First-principles data

DFT-PBE gives MoNiSi [F-43m] a density of states within about 0.2 eV of the Fermi level of 0.912 states/eV per atom, a mean Fermi velocity of 1.978 10⁵ m/s, a spin polarisation near the Fermi level of 25.20 %, a shear modulus (Hill average) of 42.56 GPa, a Young's modulus (Hill average) of 118.3 GPa and an elastic constant C11 of 228.4 GPa.

GFN1-xTB (tight binding) gives Ti3SiO8 [Cmmm] (+2.4% shear strain between [010] and [100]) (remark: doubtful) a mean electron effective mass of 3.06 m_e.

PBE+U predicts that Cs3RbCr2O5 [Cm] has a lattice constant a of 11.85 Å, a lattice constant b of 6.814 Å, a lattice constant c of 8.306 Å and a β of the conventional cell of 103.5 °.

MACE-MPA-0 (machine-learned potential) predicts that MnFeCoSi [F-43m] (remark: without LO-TO splitting) has a highest zone-center phonon frequency of 320 cm-1.

PET-MAD-S 1.6 (machine-learned potential) predicts that CaF2-type nickel disilicide (+3% uniaxial strain along [001], other dimensions held) has an energy relative to the unstrained cell of 8.560 meV/atom and a uniaxial stress, positive in tension of 6.497 GPa.

PBE+SOC predicts that fcc palladium has a calculated band gap of 0.0 eV. In experiments on it, the band gap is 0 eV (a metal, no gap).

HSE06@PBE predicts that Ru4GeSi3 [R3] (-0.75% uniaxial strain along [0001]) (remark: doubtful: the step to a band edge, which was taken from another method's bands, may not hold here) has a calculated smallest direct gap of 0.370 eV.

MACE-MPA-0 (machine-learned potential) predicts that Al5P3As2 [R3m] (-1% uniaxial strain along [0001]) (remark: without LO-TO splitting) has a highest zone-center phonon frequency of 438 cm-1.